Computed values

PBE0-1/3 run on Cd1 Hg2 S6 Zn3 [#25], fixed CdHg2Zn3Se6 cell finished: theoretical direct band gap = 2.697 eV